First-principles data

compound & space group & case & theory & remark & result \\
\hline
bare Cu(111) surface & - & band of the skeletal bend at N bonded to two C and two Cu (mixed with the antisymmetric Cu-N stretch of N bonded to two C and two Cu; the lower in wavenumber of 2 such; one mode per cell) at the reacting site after the step SiMe3(NMe2) → SiMe3* + NMe2*, 0.9 nm² supercell & r2SCAN+rVV10 & such values missed their lab check in r2SCAN+rVV10; the product may have lower forms & vibrational frequency in the harmonic approximation 374 cm^-1; harmonic vibrational frequency upon H-to-D isotopic substitution 333 cm^-1 \\
C & Fd-3m, No. 227 & germanium–oxygen complex (GeC–OC), charge 0, Cs symmetry, atom: the defect's O, with 2 C and 1 Ge as neighbours & HSE06 at r2SCAN's lattice & - & highest single-atom vibrational wavenumber with all other atoms frozen 905 cm^-1 \\
gas-phase oxidative addition CoCp(CO) + GeH4 → CoH(GeH3)Cp(CO) & - & - & collision-limit rate theory on ωB97M-V//ωB97X-D3(BJ) & this method missed its lab check on rates; no saddle was found, and the real rate may be far lower; needs a change of spin, so may be far slower; may be far slower at low pressure & upper limit of log10 of the reaction rate constant in cm³ per molecule per second (S = 0 pathway, 100 °C, P → ∞) -9.5; upper limit of log10 of the reaction rate constant in cm³ per molecule per second (S = 0 pathway, 200 °C, P → ∞) -9.5; upper limit of log10 of the reaction rate constant in cm³ per molecule per second (S = 0 pathway, 300 °C, P → ∞) -9.5; upper limit of log10 of the reaction rate constant in cm³ per molecule per second (S = 0 pathway, 400 °C, P → ∞) -9.7 \\
Y_i in amorphous In2O3 & - & +3 charge state, average over supercells & r²SCAN & a learned potential made the glass & q_Bader(Y) at the migration saddle 2.19 e; M_tot at the migration TS 0.0 μ_B; minimum Y–neighbour separation at the saddle point of the migration path 2.11 angstrom; elastic strain energy of the glass network at the migration transition state 7.33 eV \\